DFT results

amorphous InGaZnO4 (cooled at 270 K/ps), O atom (neighbours Ga at 1.87 Å (which has 4 O), Ga at 2.04 Å (5 O), Zn at 2.24 Å (5 O), In at 2.25 Å (6 O), Zn at 2.48 Å (3 O); 3.72 Å from the defect) at an O vacancy (charge 0; the missing O was bonded to 1 In and 2 Zn; nearest metals Zn at 1.4 Å, In at 1.7 Å, Zn at 1.8 Å, In at 3.2 Å and Zn at 3.5 Å), 1 eV broadening, energy scale calibrated to ZnO's measured peak | r2SCAN with half a core hole (remark: such values missed their lab check; a learned potential made the glass; the structure isn't a minimum in HSE06) | onset energy of the oxygen K-edge NEXAFS spectrum at the 0.25 Mb level 532.10 eV | spectral centroid E_c of the oxygen K-edge absorption in the range 528 to 548 eV 538.77 eV | E_peak (O K-edge XAS, peak 1 of 2) 534.7 eV | energy position of oxygen K-edge XANES peak 2 of 2 538.9 eV
cleavage of hydrogen from surface-bound CH₃NH, with CH₂NH and H both staying adsorbed, on Mo₃Si(110) terminated by silicon | rev-vdW-DF2 | TS C···H distance (bond cleavage) 1.63 angstrom | absolute value of the transition-state imaginary frequency, frozen slab 874 1/cm | Q_ads^TS (Bader, net) -0.85 e | zero-point energy correction to the forward activation energy -0.16 eV